{"compound": "RaPdPtO4", "space_group": "Pnma", "method": "r2SCAN meta-GGA", "theoretical direct band gap [eV]": 1.41}
{"compound": "Mg2Pt3AlGe3", "space_group": "I-4m2", "method": "r2SCAN meta-GGA", "volume per atom [Å³ per atom]": 18.0}